First-principles data

Q: What does HSE06 give for a neutral B vacancy (site 1 of 2) in TiWB2 (Amm2) (28-atom cell)?
A: The DOS near E_F (about ±0.4 eV) is 0.223 states/eV per atom.

Q: What does LDA give for Ti4CO (I4_1md, no. 109)?
A: The DOS near E_F (about ±0.4 eV) is 0.541 states/eV per atom.

Task: estimate the GGA-PBEsol result for neutral antisite Zn on the Al sublattice (site 1 of 3) in Ba2MgZn3Al4 (P-4m2, no. 115) (30-atom simulation cell).
Answer: DOS near E_F (about ±0.4 eV) 0.555 states/eV per atom

Task: estimate the r²SCAN result for MoRuCoSi3 (R3m).
Answer: DOS near E_F (about ±0.4 eV) 0.335 states/eV per atom

Q: What does r²SCAN give for YScRu3Ni (R3m, no. 160)?
A: The DOS near E_F (about ±0.4 eV) is 0.789 states/eV per atom and the Sc2Ru3Ni–Y2Ru3Ni mixing energy (R-3m endmembers as reference) is 11.13 meV atom⁻¹.

Q: What does optB88-vdW give for neutral antisite Mg on the Sn sublattice in Mg3Zn2Sn (P4/mmm, no. 123) (54-atom simulation cell)?
A: The DOS near E_F (about ±0.4 eV) is 0.370 states/eV per atom.

Q: What does GGA-PBEsol give for Hf2ZrVSe8 (P2/m, no. 10)?
A: The DOS near E_F (about ±0.4 eV) is 0.366 states/eV per atom, the DOS spin polarization near E_F is 63.25 % and the largest local spin magnetic moment μ_spin is 1.703 μ_B.

Task: estimate the mBEEF result for N substituting for S (next to 1 Mg and 3 Ti) in Mg2ScTi3S8 (R-3m) (1 in 16) (remark: doubtful: the average over energy may be far from the value at the Fermi level itself, and can even change the other way).
Answer: DOS near E_F (about ±0.4 eV) 0.590 states/eV per atom